[optB88-vdW] La3Pd4Ga4 in Immm: density of states within about 0.4 eV of the Fermi level = 0.764 states/eV per atom
[r2SCAN+D3(BJ)] TaSn3S4Te4 in Pm, on the lattice of TaMo3S4Te4: density of states within about 0.4 eV of the Fermi level = 0.401 states/eV per atom
[PBEsol] Al₂Rh₃IrW₂ in #63: density of states within about 0.4 eV of the Fermi level = 0.351 states/eV per atom, shear modulus (Hill average) = 159.3 GPa, Young's modulus (Hill average) = 400.0 GPa, highest zone-centre vibration of the computed cell = 412.1 cm⁻¹, energy relative to the I4mm order = -0.757 meV/atom, Poisson's ratio (Hill average) = 0.256
[HISS] Co₃V in #194, +3% biaxial strain in the (0001) plane, other dimensions held: density of states within about 0.4 eV of the Fermi level = 0.289 states/eV per atom
[r2SCAN+SOC] Sn₃Y in #123: density of states within about 0.4 eV of the Fermi level = 0.460 states/eV per atom
[WC] TiN in #187: density of states within about 0.4 eV of the Fermi level = 0.657 states/eV per atom, spin polarisation near the Fermi level = 17.73 %, largest spin moment on one atom = 0.309 μB
[PBEsol] In₂SnGeGa₂Se₆ in #38: density of states within about 0.4 eV of the Fermi level = 0.362 states/eV per atom
[r2SCAN] Hf5Zr3Pt2Cu2 in Cm: density of states within about 0.4 eV of the Fermi level = 0.636 states/eV per atom
[PBEsol] Ru₃SrBa₂O₉ in #166, at 6 GPa: density of states within about 0.4 eV of the Fermi level = 0.577 states/eV per atom
[PBEsol] GeSnC₂ in #156: density of states within about 0.4 eV of the Fermi level = 0.104 states/eV per atom
[HSE06] YB₆ in #221: density of states within about 0.4 eV of the Fermi level = 0.109 states/eV per atom, shear modulus (Hill average) = 89.42 GPa, Young's modulus (Hill average) = 230.3 GPa, elastic constant C11 = 482.9 GPa, elastic constant C12 = 29.76 GPa, elastic constant C13 = 29.01 GPa [experimental value: Young's modulus = 383 GPa]
[r2SCAN] AlCoGe in #119: density of states within about 0.4 eV of the Fermi level = 0.652 states/eV per atom
[PBEsol] Ni₅PdTe₆Se₂ in #160, at 2 GPa: density of states within about 0.4 eV of the Fermi level = 0.586 states/eV per atom
[r2SCAN+D3(BJ)] SmS₂ in #57: density of states within about 0.4 eV of the Fermi level = 0.822 states/eV per atom, spin polarisation near the Fermi level = 59.05 %, largest spin moment on one atom = 4.964 μB
[LDA] GaHf₄O₈ in #216, -1.5% biaxial strain in the (001) plane, other dimensions held: density of states within about 0.4 eV of the Fermi level = 0.217 states/eV per atom
[HSE06] MoP₂ in #205: density of states within about 0.4 eV of the Fermi level = 0.510 states/eV per atom, spin polarisation near the Fermi level = 39.08 %, largest spin moment on one atom = 2.079 μB, energy relative to the C2/m structure = 700.2 meV/atom